Crystal; Space group; System; Functional; Remark; Result
N₂H₄* dissociation to 2 NH₂* on the Mo(321) surface covered with 3.6 N(CH₃)₂ per nm²; -; lateral cell area: 1.11 nm²; optB88-vdW//rev-vdW-DF2; not checked against measurements; reaction energy (each species adsorbed separately) -3.14 eV
GaAlAs₂ (space group P-4m2) in which Be replaces 3.12% of the Ga atoms (3.4×10²⁰ cm⁻³); -; neutral dopants arranged periodically in an ordered alloy, fixed undoped r2SCAN cell, without spin-orbit interaction; TASK on r²SCAN geometries; not checked against measurements; "energy of the conduction valley at Γ relative to the band edge (undoped host) 0.161 eV; change on doping in the energy of the conduction valley at Γ relative to the band edge -0.007 eV; energy of the conduction valley at 0.94 of the way from Γ to M relative to the band edge (undoped host) 0.354 eV; change on doping in the energy of the conduction valley at 0.94 of the way from Γ to M relative to the band edge -0.009 eV"
short-circuited metal-insulator-metal stack (metal: Ni(111), insulator: wurtzite ZnO(0001)); -; idealized single-domain stack with sharp interfaces, film of 8 cation planes, its in-plane lattice imposed on cubic close-packed Ni; RPBE on r²SCAN+rVV10 geometries; "the same calculation in HSE06 missed its lab check; a band edge is near the Fermi level in r2SCAN+rVV10, so carriers may spill into the film"; "electron barrier (interface that the polarization points away from) -0.54 eV; electron barrier (interface that the polarization points toward) 0.18 eV; hole barrier (interface that the polarization points away from) 1.45 eV; hole barrier (interface that the polarization points toward) 0.73 eV"
bare Al(111); -; "Ta atom (in Cl4Ta; bonded to 4 Cl, and to 4 Al of the surface) of the adsorbed product of the step TaCl5 → TaCl4* + Cl*, coverage 0.91 per nm²"; r²SCAN+rVV10; the product may have lower forms; "shortest bond length Ta-Cl 2.34 Å; longest bond length Ta-Cl 2.49 Å; shortest bond length Ta-Al (to the surface) 2.72 Å; longest bond length Ta-Al (to the surface) 3.07 Å; height above the adsorbate-free surface's top heavy atom 2.2 Å"
gaseous Sb(OEt)3; -; name: triethoxoantimony; G0W0@ωB97X-D3(BJ)//ωB97X-D3(BJ); not checked against measurements; "binding energy of occupied level 8 (counted from the highest, with levels of like energy grouped) 13.5 eV; binding energy of occupied level 9 (counted from the highest, with levels of like energy grouped) 13.9 eV; binding energy of occupied level 10 (counted from the highest, with levels of like energy grouped) 14.1 eV; binding energy of occupied level 11 (counted from the highest, with levels of like energy grouped) 14.5 eV; binding energy of occupied level 12 (counted from the highest, with levels of like energy grouped) 15.6 eV; binding energy of occupied level 13 (counted from the highest, with levels of like energy grouped) 15.8 eV"
amorphous InGaZnO_x (In/Ga/Zn molar ratio 1/1/2); -; "Zn atom (bonded to 4 O; 3.51 Å from the defect) at an O vacancy (charge 0; the missing O was bonded to 2 In and 2 Zn; nearest metals Zn at 1.6 Å, In at 1.9 Å, In at 2.4 Å, Zn at 2.6 Å and Ga at 3.3 Å)"; LAK on r²SCAN geometries; "such values missed their lab check; a learned potential made the glass"; quadrupole coupling C_Q of ⁶⁷Zn -17.6 MHz
a-Si₃N₄ with 4.3 NH₂/nm² and 4.3 NH/nm²; -; etch step (*N)2(*NH)Si(NH2) + HF(g) + NH3(g) → (*N)2(*NH)SiF + NH3(g) + NH3(g) (HF replacing NH2, with NH3 as the proton's relay), surface Si with pre-reaction bonds to N of 1.71, 1.71, 1.81 and 1.85 Å, of which the 1.71 Å one breaks, lateral cell area 1.16 nm²; r²SCAN+rVV10; "not checked against measurements; its edge-sharing tetrahedra may be unusually reactive; one patch of a glass that a learned potential made; one site of one small amorphous model; the surface is metastable, as it has a lower form"; "reaction energy (from the separated reactants to the separated products) -0.99 eV; reaction energy (from the separated reactants to the adsorbed products, before desorption) -1.78 eV; desorption energy of both gaseous products 0.79 eV"
N_O with added H near the a-HfO₂/a-InGa₃Zn₂O₈ interface; -; 2.3 Å into the a-InGa₃Zn₂O₈ from interface 1; r2SCAN; "one site in one model; includes a wider rearrangement of the stack; its depth differs with its charge; the passivant doesn't stay bonded at the defect; not checked against measurements"; "binding energy (positive if bound) relative to interstitial H 4.9 Å into the amorphous InGa3Zn2O8 (Fermi level at the VBM of amorphous InGa3Zn2O8) -0.55 eV; binding energy (positive if bound) relative to interstitial H 4.9 Å into the amorphous InGa3Zn2O8 (Fermi level at mid-gap of amorphous InGa3Zn2O8) -0.46 eV"
monoclinic arsenic triselenide; -; Cr substitutional on As (Cr_{As}), occupying 4e with 3 Se neighbours at an average 2.42 Å; HSE06; -; "distance from the Cr atom to its nearest neighbour, Se (charge +1) 2.41 Å; displacement of the Cr atom from the lattice site (charge +1) 0.71 Å; distance from the Cr atom to its nearest neighbour, Se (charge 0) 2.41 Å; displacement of the Cr atom from the lattice site (charge 0) 0.42 Å; distance from the Cr atom to its nearest neighbour, Se (charge -1) 2.52 Å; displacement of the Cr atom from the lattice site (charge -1) 0.38 Å"
silicon; -; Au-Ge pair (Au_{Si}–Ge_{Si}), net spin moment: 2 μB for charge +1, 3 μB for charge 0; HISS; "the spin is unsure; this method missed its lab check"; "transition level above valence band (+1/0) 0.31 eV; transition level below conduction band (+1/0) 1.11 eV"
SrTiO₃ in the amorphous state; -; reaction Ti-O + NH3 → Ti-NH2 + H-O of one molecule with one Ti-O bond, at one 1.77 Å bond picked for a low transition state, with the attacked Ti bonded to 5 O, and the leaving O to 1 Ti and 3 Sr at angles of 91°, 100° and 147° to the bond, with the molecule beside it, before it reacts; r²SCAN+rVV10; "a learned potential made the glass; other bonds change too"; "distance from the attacked Ti to the leaving O 1.85 Å; distance from the attacked Ti to the molecule's N 2.82 Å; distance from the molecule's N to the transferred H 1.02 Å; distance from the leaving O to the transferred H 2.25 Å"
a free-standing (0001) film of 6 cation layers cut from wurtzite (P63mc) AlN; -; 2×2 cell, with 1 × (OH⁻ added on the positive face and H⁺ added on the negative face) per 33 Å² cell; r²SCAN+rVV10; "not checked against measurements; it may have no barrier to the lower form; only metastable"; "mean cation Bader charge in cation layer 1 (counted from the polarization's positive face) 2.38 e; mean cation Bader charge in cation layer 2 (counted from the polarization's positive face) 2.43 e; mean cation Bader charge in cation layer 3 (counted from the polarization's positive face) 2.42 e; mean cation Bader charge in cation layer 4 (counted from the polarization's positive face) 2.42 e; mean cation Bader charge in cation layer 5 (counted from the polarization's positive face) 2.43 e; mean cation Bader charge in cation layer 6 (counted from the polarization's positive face) 2.42 e"
titanium; #194; P interstitial defect (Pᵢ), lowest-energy site, P coordinated by 6 Ti, relative to gas-phase P2; r2SCAN; not checked against measurements; "solution energy (without zero-point energy) -2.12 eV; solution energy (with zero-point energy) -2.07 eV"
reaction Ru(dmpd)2* → Ru(CH3C(CH)CHC(CH2)CH3)(dmpd)* + H* on Ru(0001) precovered with 1.3 dmpd per nm²; -; 1.59 nm² cell, dmpd: 2,4-dimethylpentadienyl; harmonic transition-state theory on RPBE//rev-vdW-DF2; "any barrier to entering the layer is left out; may be too fast, as any rise to the separated fragments isn't counted"; log10 of the reaction probability per collision from the gas (300 °C, if the layer doesn't block it) -22.7
water-induced splitting of the Si–N linkage of SiF₃-NHSiH₃ (a molecular model of silicon nitride) in aqueous media; -; model with 6 extra explicit waters, reacting associatively in pure water; ωB97M-V/C-PCM//B3LYP-D4; "this method missed its lab check; in ωB97M-V/SMD it lies below a neighboring minimum, so is no barrier from that side; the vibrations don't confirm a saddle"; Gibbs energy of the first transition state relative to the separated reactants (Si-O forms and H transfer, 25 °C) 31.9 kJ/mol
the gas-phase dissociative ionization e⁻ + LaH(OEt)2 → La(OEt)2⁺ + H + 2 e⁻; -; -; r²SCAN-D4//ωB97X-D3(BJ); not checked against measurements; thermochemical threshold energy at 0 K 7.41 eV